First-principles data

wurtzite ZnO (P63mc), Ga on Zn's site next to In on Zn's site; HSE06 (remark: shallow levels aren't counted); equilibrium charge state over the whole gap 2 e
zinc-blende indium(III) phosphide, S_{P}-Mg_{In} associate; HSE06 (remark: shallow levels aren't counted); equilibrium charge state over the whole gap 0 e
zinc-blende Si₀.₅Ge₀.₅, B_{Si}-B_{Si} associate, ordered arrangement of the alloy atoms; HSE06 (remark: B_Si–B_Si(-2) can rearrange into a lower defect; shallow levels aren't counted); equilibrium charge state over the whole gap -2 e
theta-Al2O3 (C2/m), Ga on Al's site; HSE06 (remark: shallow levels aren't counted); equilibrium charge state over the whole gap 0 e
4H-silicon carbide, P_{C}-Al_{Si} associate; HSE06 (remark: shallow levels aren't counted); equilibrium charge state over the whole gap 0 e
zinc-blende GaAs (F-43m), Be on Ga's site next to interstitial Li; HSE06 (remark: shallow levels aren't counted); equilibrium charge state over the whole gap 0 e
zinc-blende aluminum arsenide, O_{As}-Be_{Al} associate; HSE06 (remark: shallow levels aren't counted); equilibrium charge state over the whole gap 0 e
wurtzite gallium(III) nitride, Si_{Ga}-Mg_{Ga} associate; HSE06 (remark: shallow levels aren't counted); equilibrium charge state over the whole gap 0 e
zinc-blende cadmium telluride (F4̄3m), Hᵢ-Ag_{Cd} associate; HSE06 (remark: shallow levels aren't counted); equilibrium charge state over the whole gap 0 e
2H-molybdenum disulphide (P6₃/mmc), Re_{Mo}-P_{S} associate; HSE06 (remark: shallow levels aren't counted); equilibrium charge state over the whole gap 0 e
bixbyite indium(III) oxide, F_{O} defect; HSE06 (remark: shallow levels aren't counted); equilibrium charge state over the whole gap 1 e
diamond-cubic germanium (Fd3̄m), Sn_{Ge}-Sn_{Ge} associate; HSE06 (remark: shallow levels aren't counted); equilibrium charge state over the whole gap 0 e